Calculated properties

α-Al$_2$O$_3$ (space group R-3c), Pt$_{Al}$ center, net spin 1 μB at charge -4 and 0 μB at charge -5 | r²SCAN (remark: it has rearranged away from the named sites; one charge is never the lowest (negative U); the same atoms are lower as another defect; an unsure charge correction; such energies were too low in their lab check) | vertical photoionization energy (electron release from charge -5) 3.06 eV | vertical emission energy if radiative (hole capture at charge -5) 4.09 eV
ZrSi2 (space group Cmcm), Ti on Zr's site | PBEsol on r2SCAN geometries (remark: not checked against measurements) | solution energy (against bulk Ti and bulk Zr) 0.53 eV